| formula | system | functional | remark | result |
|---|---|---|---|---|
| β-Si3N4(0001) with 6.0 OH/nm² and 6.0 NH/nm² | reaction O-H* + HfCp2Me2 → O-Hf(C5H5)Me2* + CpH (HfCp2Me2 = bis(cyclopentadienyl)dimethylhafnium), 10 Pa gas pressure, 1.50 nm² cell | transition-state theory on rev-vdW-DF2//r2SCAN+rVV10 | this method missed its lab check on sticking probabilities; the slab has a lower form; with estimated vibrations | lg(r_net / s⁻¹) per site, competing pathways excluded, T = 150 °C -14.6; lg(r_net / s⁻¹) per site, competing pathways excluded, T = 250 °C -12.1; lg(r_net / s⁻¹) per site, competing pathways excluded, T = 350 °C -10.5; lg(r_net / s⁻¹) per site, competing pathways excluded, T = 450 °C -9.2 |
| methylated amorphous SiO2 with 2.8 Si-CH3/nm² and 1.4 OH/nm² (model of SiOCH) | reaction [C4H7O2]* + Ru(tmm)(CO)3 → [C4H7O2]Ru(tmm)(CO)2* + CO (Ru(tmm)(CO)3 = tricarbonyl(trimethylenemethane)ruthenium) at a full inhibitor layer of butanoic acid (bound by nPrCOOH + OH* → C4H7O2* + H2O; 0.7 per nm²), 10 Pa gas pressure, 1.45 nm² cell | transition-state theory on optB88-vdW//r2SCAN+rVV10 | not checked against measurements; an unconfirmed saddle; one patch of a glass that a learned potential made; the slab may have a lower form; with estimated vibrations | lg(r_net / s⁻¹) per site, competing pathways excluded, T = 150 °C -15.2; lg(r_net / s⁻¹) per site, competing pathways excluded, T = 250 °C -12.4; lg(r_net / s⁻¹) per site, competing pathways excluded, T = 350 °C -10.5 |
| non-crystalline Al2O3 with 7.2 surface OH groups per square nanometer | reaction [C6H6N]* + MoCl5 → Cl* + [C6H6N]MoCl4 at a full inhibitor layer of aniline (bound by aniline + OH* → C6H6N* + H2O; 4.5 per nm²), less one molecule per cell,, 10 Pa gas pressure, 1.11 nm² cell | transition-state theory on optB88-vdW//r2SCAN+rVV10 | not checked against measurements; from a constrained structure, not a true saddle; one patch of a glass that a learned potential made; the slab has a lower form; with estimated vibrations | lg(r_net / s⁻¹) per site, competing pathways excluded, T = 250 °C 1.0; lg(r_net / s⁻¹) per site, competing pathways excluded, T = 400 °C 0.2; lg(r_net / s⁻¹) per site, competing pathways excluded, T = 550 °C -0.2 |
| amorphous HfO2 with 6.7 OH per nm² | reaction [C6H5S]* + Hf(NMe2)4 → NMe2* + [C6H5S]Hf(NMe2)3 (Hf(NMe2)4 = tetrakis(dimethylamido)hafnium) at a full inhibitor layer of benzenethiol (bound by PhSH + OH* → C6H5S* + H2O; 4.2 per nm²), less one molecule per cell,, 1.19 nm² cell, gas at 10 Pa | transition-state theory on optB88-vdW//r2SCAN+rVV10 | not checked against measurements; from a constrained structure, not a true saddle; one patch of a glass that a learned potential made; the separated products may be too high; the true top may be higher; with estimated vibrations | lg(r_net / s⁻¹) per site, competing pathways excluded, T = 150 °C 3.1; lg(r_net / s⁻¹) per site, competing pathways excluded, T = 250 °C 1.9; lg(r_net / s⁻¹) per site, competing pathways excluded, T = 350 °C 0.7 |
| pristine Ru(0001) | reaction Ru(tmm)(CO)3 → C7H5O3Ru* + H* (by C-H scission; Ru(tmm)(CO)3 = tricarbonyl(trimethylenemethane)ruthenium) at a full inhibitor layer of acetylacetone (enol) (bound by Hacac → C5H7O2* + ½ H2; 2.5 per nm²), 10 Pa gas pressure, 1.57 nm² cell | transition-state theory on optB88-vdW//r2SCAN+rVV10 | not checked against measurements; assumes that the H is carried off; with estimated vibrations | lg(r_net / s⁻¹) per site, competing pathways excluded, T = 150 °C -16.1; lg(r_net / s⁻¹) per site, competing pathways excluded, T = 250 °C -13.3; lg(r_net / s⁻¹) per site, competing pathways excluded, T = 350 °C -11.3 |
| bare W(110) | reaction Ru(EtCp)2 → C14H17Ru* + H* (by C-H scission; Ru(EtCp)2 = bis(ethylcyclopentadienyl)ruthenium) at a full inhibitor layer of acetylacetone (enol) (bound by Hacac → C5H7O2* + ½ H2; 2.7 per nm²), 1.48 nm² cell, gas at 10 Pa | transition-state theory on optB88-vdW//r2SCAN+rVV10 | not checked against measurements; an unconfirmed saddle; assumes that the H is carried off; with estimated vibrations | lg(r_net / s⁻¹) per site, competing pathways excluded, T = 150 °C -12.7; lg(r_net / s⁻¹) per site, competing pathways excluded, T = 250 °C -10.7; lg(r_net / s⁻¹) per site, competing pathways excluded, T = 350 °C -9.2 |
| pristine Cu(111) | reaction [C11H19O2]* + Hf(NMe2)4 → NMe2* + [C11H19O2]Hf(NMe2)3* (Hf(NMe2)4 = tetrakis(dimethylamido)hafnium) at a full inhibitor layer of 2,2,6,6-tetramethyl-3,5-heptanedione (enol) (bound by Hthd → C11H19O2* + ½ H2; 1.3 per nm²), 10 Pa gas pressure, 1.48 nm² cell | transition-state theory on r2SCAN+rVV10 | not checked against measurements; a product has no bond to the surface, and might desorb; an unconfirmed saddle; the product can fall back, so it assumes a further step that takes 1 s; with estimated vibrations | lg(r_net / s⁻¹) per site, competing pathways excluded, T = 150 °C 4.0; lg(r_net / s⁻¹) per site, competing pathways excluded, T = 250 °C 0.1; lg(r_net / s⁻¹) per site, competing pathways excluded, T = 350 °C -2.8 |